Calculated properties

C3S2 (tricarbon disulfide) (#64) was studied in the Bethe-Salpeter equation for an X-ray absorption spectrum (on r²SCAN's bands), where its C K-edge XANES first-peak cross section (BSE) equals 8.60 Mb.
CIF3 (iodotrifluoromethane) (#64) was studied in the Bethe-Salpeter equation for an X-ray absorption spectrum (on r²SCAN's bands), where its C K-edge XANES first-peak cross section (BSE) equals 5.30 Mb.
K2CN2 (dipotassium cyanamide) (#12) was studied in the Bethe-Salpeter equation for an X-ray absorption spectrum (on r²SCAN's bands), where its C K-edge XANES first-peak cross section (BSE) equals 12.7 Mb.
Within the Bethe-Salpeter equation for an X-ray absorption spectrum (on r²SCAN's bands), C2K2Pt (#164) is found to have a C K-edge XANES first-peak cross section (BSE) of 2.90 Mb.
zabuyelite (dilithium carbonate) was studied in the Bethe-Salpeter equation for an X-ray absorption spectrum (on r²SCAN's bands), where its C K-edge XANES first-peak cross section (BSE) equals 9.00 Mb.